Compound; System; Method; Remark; Magnitude of the vacuum potential step across the slab [eV]
free-standing (011) slab of nonpolar orthorhombic (Pbcn) ZrO2 with 8 cation layers; hkl in the 5.0 × 5.6 × 5.2 Å cell setting, 2 H2O/38 Å² adsorbed on each face; r2SCAN on r2SCAN+rVV10 geometries; "not checked against measurements; the Pbcn crystal isn't quite a minimum; it may have no barrier to the lower form; sensitive to the arrangement of H; only metastable"; 0.00
free-standing (001) slab of nonpolar orthorhombic (Pbcn) HfO2 with 6 cation layers; hkl in the 4.9 × 5.7 × 5.2 Å cell setting, 2 H2O/28 Å² adsorbed on each face; PBEsol on r2SCAN+rVV10 geometries; "not checked against measurements; sensitive to the arrangement of H"; 0.00